First-principles data

Within DFT (r2SCAN), half-Heusler HfCoBi (space group F-43m) (remark: signs depend on the cell's orientation) is found to have an ions' part of the Pockels coefficient (r41) of -1.20 pm/V.